Formula & Space group & experiment & Functional & Lattice constant a [Å] \\
\hline
MgCu2 & Fd-3m & a = 7.01 Å (MgCu2 type (C15)) & LDA & 6.842 \\